- orthorhombic Ca1 In2 Ir1 (Cmcm): DFT (PBEsol) volume per atom 21.8 Å³/atom
- monoclinic Mo3 Si4 Ti2 (P21/c), (100) slab, 12.3 Å film: AM05 (remark: doubtful: it includes the strain energy of another functional's geometry) surface formation energy 2.19 J/m2